First-principles data

Rh2O3(II)-type Fe2O3 in Pbcn, (001) surface, ending in half a plane of O over O and Fe / r²SCAN+U / outward relaxation of surface O atoms relative to the slab center 0.01 Å
Sc3SeS2 in Immm, (011) surface, ending in Sc over S, Sc and S / DFT-r2SCAN / WF 3.1 eV